Computed values

K2SeO4 [Pnma], (111) surface / DFT-r2SCAN / surface energy per unit area: 0.33 J/m²
geikielite (MgTiO3) [R-3], (10-14) surface / DFT-r2SCAN / surface energy per unit area: 1.16 J/m²